With PBEsol ΔSCF on r2SCAN+rVV10 geometries, we obtain for a C atom (in C7H11Ru; bonded to 3 C and Ru; one of 2 alike) of the adsorbed product of the step O-H* + Ru(EtCp)(dmpd) → O-Ru(dmpd)* + EtCpH (dmpd = 2,4-dimethylpentadienyl) on α-cristobalite SiO$_{2}$(101) surface with 4.9 single silanol groups per nm² (0.61 nm⁻² coverage) (remark: its lab check passed, but had no case like this; the product may have lower forms) a C 1s binding energy (referenced to the vacuum level of the adsorbate-free surface, calibrated to one measured line) of 290.75 eV.